| compound | symmetry | case | functional | surface energy γ [J/m^2] |
|---|---|---|---|---|
| strontium selenate (101) surface | I4_1/a | - | r2SCAN+rVV10 | 0.8 |
| Nb3In | Pm-3n | (100) surface | DFT (r2SCAN) | 2.0 |